Compound & Symmetry & System & experiment & Theory & Remark & Result \\
\hline
Si0.5Ge0.5(100)-(2×1), with one Cl on each dimer atom & - & reaction SiH3Me → SiH2Me* + H* (SiH3Me = methylsilane), 1.22 nm² cell, gas at 10 Pa & - & transition-state theory on rev-vdW-DF2//r2SCAN+rVV10 & this method missed its lab check on sticking probabilities; one random arrangement of the alloy; with estimated vibrations & base-10 logarithm of the unimolecular rate constant from the adsorbed state in s⁻¹ at 250 °C -5.0 \\
Al-terminated Al$_{3}$Ti(110) slab carrying adsorbed Al(CH$_{3}$CH(CH$_{3}$)O)I2 & - & - & - & detailed balance with unit sticking on optB88-vdW//rev-vdW-DF2 & the same calculation in rev-vdW-DF2 missed its lab check on binding energies & lg(k$_{des}$/s⁻¹) at T = 200 °C -12.1; lg(k$_{des}$/s⁻¹) at T = 300 °C -6.7; lg(k$_{des}$/s⁻¹) at T = 400 °C -3.0 \\
vanadium disilicide & P6$_{2}$22 & (0001) surface & VSi2 (P6222): work function 3.2 eV (298 K) & r2SCAN+rVV10//rev-vdW-DF2 & not checked against measurements & work function 4.19 eV \\
pair of neutral Cl and Zn atoms in vacuum & - & in the lowest electronic state located & - & scalar-relativistic r2SCAN & - & highest occupied molecular orbital (HOMO) energy at r = 1.1 Å -4.15 eV; highest occupied molecular orbital (HOMO) energy at r = 1.2 Å -4.40 eV; highest occupied molecular orbital (HOMO) energy at r = 1.3 Å -4.62 eV; highest occupied molecular orbital (HOMO) energy at r = 1.4 Å -4.81 eV; highest occupied molecular orbital (HOMO) energy at r = 1.5 Å -4.98 eV; highest occupied molecular orbital (HOMO) energy at r = 1.6 Å -5.15 eV \\
the gas-phase ligand exchange HfI4 + SiH3N(CH3)2 → Hf(N(CH3)2)I3 + SiH3I & - & - & - & ωB97M-V//ωB97X-D3(BJ) & - & quantum tunnelling correction factor at 100 °C from the Eckart model for the highest transition state 1; quantum tunnelling correction factor at 200 °C from the Eckart model for the highest transition state 1; quantum tunnelling correction factor at 300 °C from the Eckart model for the highest transition state 1; quantum tunnelling correction factor at 400 °C from the Eckart model for the highest transition state 1 \\
CH$_{3}$C_ad → CH$_{2}$C_ad + H_ad on δ-Ni$_{2}$Si (100) (Ni-terminated, axes b < a < c) & - & - & - & RPBE//rev-vdW-DF2 & not checked against measurements & reaction energy for separately adsorbed reactants and products 0.05 eV \\
an extra Sb atom in hydrogenated amorphous silicon carbonitride (SiCN:H) with 39% H & - & charge 0, mean over cells' lowest sites & - & r²SCAN & this method missed its lab check; the glass is a bond-switching model & distance between Sb and the closest atom 2.19 Å \\
amorphous In-Ga-Zn-O (In:Ga:Zn = 2:2:1) & - & O atom (bonded to 2 In and 1 Ga; 2.74 Å from the defect) at interstitial H (charge +1; as a hydroxyl; nearest metals Ga at 2.3 Å, Ga at 2.3 Å, Zn at 2.4 Å, Zn at 2.5 Å and In at 2.6 Å) & - & r²SCAN & not checked against measurements; a learned potential made the glass; includes a lasting rearrangement of the glass; without the cell's charged background, about 0.2 eV higher per unit of positive charge; with the core hole its sign may differ & initial-state O 1s core-level binding energy shift relative to the O average in the defect-free film -0.08 eV; ΔE$_{B}$(O 1s, initial state) with respect to the same site in the defect-free cell 0.15 eV \\
amorphous InGaZnO4 & - & In atom (neighbours O at 2.06, 2.08, 2.19 and 2.27 Å; H at 1.85 Å; nearest metal In at 3.13 Å; 1.85 Å from the defect) at an O vacancy holding two H (charge +2; as one H on metal and a hydroxyl; the missing O was bonded to 2 In and 1 Zn; nearest metals In at 2.0 Å, In at 2.3 Å, Zn at 2.7 Å, Ga at 3.4 Å and Ga at 3.6 Å) & - & LAK on r2SCAN geometries & such values missed their lab check, which had only other elements; a learned potential made the glass; the structure isn't a minimum in HSE06 & ¹¹⁵In NQCC (C_Q) -163 MHz; electric field gradient asymmetry parameter 0.47 \\
sapphire (aluminum oxide) & - & aluminum-site vacancy, charge -1, spin 1, about C1 symmetry, nucleus: O with 4 Al at 1.85 to 2.08 Å, 2.3 Å from the atom with the most spin, mean of 2 alike & - & HSE & - & smallest-magnitude principal value of the ¹⁷O hyperfine tensor -4.85 MHz; ¹⁷O HFC principal value A$_{ii}$ (second largest in magnitude) -4.95 MHz; largest-magnitude principal value of the ¹⁷O hyperfine tensor -38.2 MHz; core spin-polarisation contribution to A$_{iso}$(¹⁷O) 9.03 MHz \\
bare (0001) face of ruthenium & - & reaction Ta(NMe2)5 → C10H29N5Ta* + H* (by C-H scission; Ta(NMe2)5 = pentakis(dimethylamido)tantalum) at a full inhibitor layer of acetic acid (bound by AcOH → C2H3O2* + ½ H2; 7.6 per nm²), less one molecule per cell,, 1.57 nm² periodic slab model & - & rev-vdW-DF2//r2SCAN+rVV10 & not checked against measurements & E$_{TS}$ − E(separated reactants) 1.68 eV; energy barrier with respect to the adsorbed state 2.20 eV; inhibitor-induced shift in transition-state energy (inhibited minus uninhibited surface, each at its best site) 3.14 eV \\
3C-SiC (F-43m) with In on 3.7% of the C sites (1.8×10²¹ cm⁻³) & - & periodic array of neutral dopants, at the undoped r2SCAN lattice, no spin-orbit coupling & - & TASK on r2SCAN geometries & not checked against measurements; one dopant per cell can't show mixed charge states & number of free charge carriers in the host bands per impurity atom 0.00 \\
Zn_Nb in NbSi$_{2}$(10$\bar{1}$2) (Si-terminated, site depth 0.7 Å) & - & - & - & RPBE on rescaled rev-vdW-DF2 geometries & the same calculation in rev-vdW-DF2 missed its lab check on pure metals & substitution energy of Zn for Nb relative to bulk Zn and bulk Nb 1.65 eV; impurity segregation energy, E(this site) − E(same site type 4.1 Å deep) -1.92 eV \\
near-interface indium dangling bond (backed by two phosphorus atoms and one oxygen atom) in a stack of Al$_{2}$O$_{3}$ on indium-terminated InP(001) & - & 0.4 Å into the InP from interface 2, the lower cation-terminated (001) face of InP against Al2O3, total charge 0, reaction: among the atoms of In• + HF, a step that breaks In-O, In-O, Al-O and O-H and forms In-O, In-O, In-O and O-H & - & HISS & one path at one site in one model; a more direct path may be much lower; not checked against measurements & apparent activation energy relative to the separated neutral dangling bond and gas-phase HF 0.51 eV \\
AlH$_{3}$Cl* → AlH$_{2}$Cl* + H* on Mo(110) & - & - & - & harmonic transition-state theory on r2SCAN+rVV10//rev-vdW-DF2 & the same calculation in rev-vdW-DF2 missed its lab check on barriers; the program warned about an electronic state; the barrier may be too low, as DFT didn't follow the whole path & 300 °C reverse rate constant per site at unit coverages, log10(k/s⁻¹) 4.0 \\
amorphous-phase SiO$_{2}$ & - & one CO molecule, bottleneck aperture in one simulation box, ringed by 8 Si and 8 O atoms, centered 2.08 Å from the closest atom of the empty glass, 2.57 Å O-to-O closest contact & - & r2SCAN+rVV10 & not checked against measurements; a learned potential made the glass & permeation activation energy E$_{P}$ (maximum along the most favorable pathway through the glass, measured from the free gas) 0.83 eV; diffusion activation energy E$_{D}$ (maximum along the most favourable pathway through the glass, measured from the most stable site) 1.20 eV; zero-point energy correction to the permeation barrier 0.05 eV \\
monoclinic (P21/c) ZrO2 with La on 12.5% of the cation sites and compensating vacancies on 3.12% of the O sites, with the dopants filling adjacent cation planes in turn, normal to the polar phase's b axis & - & stress-free, Zr28La4O62 cell & - & r2SCAN+rVV10 & - & mean strain-clamped static permittivity, electronic plus ionic 21.7; lowest principal clamped static permittivity ε^S 18.9; middle eigenvalue of the static dielectric tensor at fixed strain 22.3; largest eigenvalue of the static dielectric tensor at fixed strain 23.9 \\
B occupying an interstitial site at the coincidence-site-lattice (CSL) interface of tetragonal MoSi$_{2}$(110) and WC-structured TaN(0001) with Ta termination & - & one solute atom per 0.71 nm², with TaN strained 2.8% and 2.5% to fit a 4:9 surface-cell match at 0.1° rotation & - & r²SCAN & not checked against measurements; an idealized interface, with no sites tried inside the TaN; the host has moments that may be an artifact; the conductor would break within itself first & surface segregation energy of an interstitial solute from bulk MoSi$_{2}$ onto the MoSi$_{2}$ fracture surface (< 0 when bound) -1.92 eV \\
reaction Cu(dmap)2* → Cu(CH3N(CH3)CH2C(CH3)O)(dmap)* + H* on Al-terminated θ-CuAl2(001) precovered with 15.9 Al per nm² & - & 1.83 nm² cell, dmap: 1-dimethylamino-2-propoxide & - & harmonic transition-state theory on optB88-vdW//rev-vdW-DF2 & the same calculation in rev-vdW-DF2 missed its lab check on clean surfaces' barriers; may be too fast, as any rise to the separated fragments isn't counted & log10 of the reaction probability per incident gas molecule at 300 °C 0.0 \\
In-Zn-O in the amorphous phase (In:Zn at. ratio 1:1) & - & O atom (bonded to 3 In and 1 Zn; 2.08 Å from the defect) at interstitial H (charge -1; as a hydroxyl; nearest metals Zn at 2.7 Å, In at 2.7 Å, In at 2.8 Å, Zn at 2.8 Å and In at 3.0 Å) & - & LAK on r2SCAN geometries & such values missed their lab check; a learned potential made the glass; it may ionize in a larger cell; metals trap two of the electrons, and in HSE06 such forms are almost never as stable as charge +1; includes a lasting rearrangement of the glass & C_Q(¹⁷O) 1.72 MHz \\
RuH$_{2}$(CO)$_{3}$(g) dissociating to RuH$_{2}$(CO)$_{2}$(g) and CO(g) & - & - & - & ωB97M-V//ωB97X-D3(BJ) & not checked against measurements & bond dissociation energy (BDE) at 0 K 1.48 eV \\
electron-impact ion-pair formation from gas-phase GaHF$_{2}$ giving GaF$_{2}$⁺ and H⁻ & - & - & - & B2GP-PLYP-D3(BJ)//ωB97X-D3(BJ) & not checked against measurements & thermochemical threshold at 0 K 12.06 eV \\
Si(001)/SiO$_{2}$ interface & - & Si dangling bond (backed by three Si, a model of the Pb1 centre) near the interface, 0.6 Å into the Si from interface 2, total charge 0, reaction: Si-H + HCl → Si-Cl + H2 & - & r²SCAN & one path at one site in one model; only H's modes are counted; not checked against measurements & ZPE(TS) − ZPE(initial state), H isotope -0.062 eV; ZPE(TS) − ZPE(initial state), D isotope -0.044 eV; zero-point contribution to the barrier of the back reaction with hydrogen 0.004 eV; ΔZPE of the reverse barrier with deuterium 0.003 eV; ΔZPE of reaction for H -0.066 eV; ZPE correction to the reaction energy (D) -0.046 eV \\
a free-standing (100) film of 6 cation layers cut from antipolar orthorhombic (Pbca) HfO2 & - & indexed on a 10.0 × 5.2 × 5.0 Å cell, with 2 HF taken up on each face per 26 Å² cell & - & r2SCAN+rVV10 & not checked against measurements & longitudinal surface stress along the 5.04 Å edge of the surface cell (negative if compressive) -1.18 N/m; tension-positive surface stress at right angles to the cell's 5.04 Å side -0.64 N/m; shear surface stress along the 5.04 Å cell edge (absolute value) 0.00 N/m \\